Rb3 Sm1 Tb2 Te6 in #12; HSE (remark: 4f levels left out); computed direct gap E_g^dir 2.55 eV; bandgap calculated with spin–orbit coupling (SOC) 1.62 eV; computed smallest direct gap including spin–orbit coupling (SOC) 2.43 eV
Cs1 F4 Mg1 Rb1 in #107; r²SCAN; computed direct gap E_g^dir 7.28 eV